{"formula": "WMo2AlN4", "sg": "#8", "case": "(001) biaxial strain, ε = +0.75%", "xc": "PBE", "volume [Å³ per atom]": 12.7}
{"formula": "AlBN2", "sg": "#156", "xc": "PBEsol", "calculated band gap [eV]": 3.46}